## Pd₂Sn [Pnma, orthorhombic], Ni atom occupying a Sn lattice site (Ni_Sn), substitution level 1/8
HSE06 hybrid DFT results
DOS within ~0.4 eV of EF: 0.321 states/eV per atom

## Hf₂Se₈TiZr [P2/m, monoclinic]
rVV10 results
DOS within ~0.4 eV of EF: 0.216 states/eV per atom

## AuFe₃O [Cmcm, orthorhombic], N atom occupying an O lattice site (N_O), substitution level 1/6
r²SCAN+rVV10 results
DOS within ~0.4 eV of EF: 0.480 states/eV per atom
spin polarisation of the electronic states near the Fermi level: -54.47 %
net spin magnetisation per cell: 57.67 μB
maximum spin magnetic moment on a single atom: 3.232 μB

## beta-diniobium carbide [P-31m, trigonal]
LAK results
DOS within ~0.4 eV of EF: 0.429 states/eV per atom

## La₂PdRh₂ (1 0 1) surface [P4/mbm, tetragonal], d_slab = 6.9 Å
DFT (PBEsol) results
DOS within ~0.2 eV of EF: 0.370 states/eV per atom

## InLi₂Mg (1 1 0) surface [Fm-3m, cubic], d_slab = 11.7 Å
r2SCAN meta-GGA results
work function Φ: 3.79 eV

## Hf4SSe3Te4 [Pm], Ta substituting for Hf (site 3 of 4), 1 in 8
optB88-vdW results
remark: doubtful: it includes the strain energy of another functional's geometry
substitution energy E_sub: 2.10 eV

## HfNZr [P3m1, trigonal], C atom occupying a N lattice site (C_N), substitution level 1/9
SevenNet-0 (machine-learned potential) results
substitution energy E_sub: 1.49 eV

## BaCu2P2 [P4/nmm], (100) surface, 8.5 Å film
r2SCAN meta-GGA results
work function Φ: 3.89 eV

## Al₃La₂Pt₄Sn [P-4m2, tetragonal], Zn atom occupying an Al lattice site (Zn_Al) (4-fold site), x_Zn = 6.67%
DFT-LDA results
DOS within ~0.4 eV of EF: 0.604 states/eV per atom

## Ta₂Te₃ [P2₁/m, monoclinic], free-standing 2D crystal, thickness of 2 layers
r²SCAN+D3(BJ)+SOC results
work function Φ: 4.39 eV

## CdZn4Se4Te [Cm], neutral Li interstitial, 30-atom cell
SCAN+rVV10 results
computed largest Eg near the Fermi energy: 0.338 eV
computed gap between the highest occupied and lowest unoccupied levels: 0.000 eV